First-principles data

We ran DFT-r2SCAN on Ba3Hf2SnO9 (space group P-3m1) and found that its electron effective mass is 0.76 mₑ.

When Mg4Te3S (space group P-43m) is calculated with DFT-PBEsol, the static dielectric constant ε_0 is 7.9.

We ran DFT-PBEsol on ordered MgS0.6Se0.4 (space group Cm) (-2.4% biaxial strain in the (001) plane) and found that its energy relative to the unstrained structure is 5.347 meV atom⁻¹ and its average in-plane normal stress (+ tensile, − compressive) is -1.508 GPa.

We ran HISS on In3BN3P (space group P3m1) (+1% biaxial strain in the (11-20) plane) and found that its calculated direct gap E_g,dir is 0.544 eV, its energy relative to the unstrained structure is 2.992 meV atom⁻¹ and its average in-plane normal stress (+ tensile, − compressive) is 3.272 GPa.

When InNiBi (space group F-43m) is calculated with BLYP, the density of electronic states g(E) within roughly 0.2 eV on either side of the Fermi level is 0.502 states/eV per atom and the ⟨v_F⟩ is 6.986 10⁵ m/s.

When AgAl4 (space group R-3m) (+1% uniaxial strain along [11-20]) is calculated with DFT-HSE06, the calculated band-gap energy is 0.00 eV.

When Na2RuZnC6N6 (space group Fm-3m) is calculated with MACE-MPA-0 (machine-learned potential), the formation energy from the elements is -0.06 eV/atom.

When Ca2NiPtN (space group P4/mmm) is calculated with DFT-r2SCAN, the formation energy from the elements is -0.79 eV/atom.